Computed values

formula, space group, system, functional, remark, result
Cl6 Rb2 Re1, "Fm-3m, No. 225", -, MACE-MPA-0+D3(BJ) (machine-learned potential), not the ground state, volume per atom 27.9 Å^3/atom
AuAg2Sn, I-4m2, "(100) surface, 8.6 Å film", MS-PBEl, -, density of states N(E) averaged over approximately EF ± 0.2 eV 0.353 states/eV per atom